Simulation summary

Within PBEsol+DMFT, BaSrCaTcO6 (space group I-4) is found to have a largest paramagnetic-state d-shell local moment at long times of 0.724 μB, a max. instantaneous d moment of 1.753 μB and a m*/m_band of 1.635.
Within PBEsol+DMFT, Si incorporated on the Sn sublattice (Si_Sn) in SnFe3 (space group P6_3/mmc) (1-in-6 replacement) is found to have a largest paramagnetic-state d-shell local moment at long times of 1.636 μB and a max. instantaneous d moment of 2.240 μB.
The (111) surface of RhNi3 (space group Pm-3m) (4.1 Å film) was studied in PBEsol+DMFT, where its largest paramagnetic-state d-shell local moment at long times equals 0.418 μB, its max. instantaneous d moment equals 1.232 μB and its m*/m_band equals 2.233.
P incorporated on the N sublattice (P_N) in Co8N (space group Fm-3m) (1-in-4 replacement) was studied in PBEsol+DMFT, where its largest paramagnetic-state d-shell local moment at long times equals 1.372 μB and its max. instantaneous d moment equals 1.810 μB.
Within PBEsol+DMFT, Zn3Ni2Ba (space group Cmcm) is found to have a largest paramagnetic-state d-shell local moment at long times of 0.048 μB, a max. instantaneous d moment of 0.906 μB and a m*/m_band of 1.142.
Within PBEsol+DMFT, AlNb4C3 MAX phase is found to have a largest paramagnetic-state d-shell local moment at long times of 0.080 μB and a max. instantaneous d moment of 1.694 μB.
CrInO3 (space group Pnma) was studied in PBEsol+DMFT (remark: not the ground state), where its largest paramagnetic-state d-shell local moment at long times equals 2.913 μB and its max. instantaneous d moment equals 3.050 μB.
InRuO4 (0 0 1) (space group P2/c) (film 5.2 angstroms in thickness) was studied in PBEsol+DMFT (remark: not the ground state), where its largest paramagnetic-state d-shell local moment at long times equals 0.905 μB and its max. instantaneous d moment equals 1.679 μB.
Within PBEsol+DMFT, PtNi2Zr5 (space group P-4m2) is found to have a largest paramagnetic-state d-shell local moment at long times of 0.061 μB, a max. instantaneous d moment of 1.067 μB and a m*/m_band of 1.102.
Within PBEsol+DMFT, In4MnMgS8 (space group R3m) is found to have a largest paramagnetic-state d-shell local moment at long times of 4.484 μB and a max. instantaneous d moment of 4.529 μB.
W5V5Ti2 (space group P3m1) was studied in PBEsol+DMFT, where its largest paramagnetic-state d-shell local moment at long times equals 0.510 μB and its max. instantaneous d moment equals 1.937 μB.
Within PBEsol+DMFT, MgPt4Ni3Pd (space group Fmm2) is found to have a largest paramagnetic-state d-shell local moment at long times of 0.346 μB, a max. instantaneous d moment of 1.041 μB and a m*/m_band of 1.648.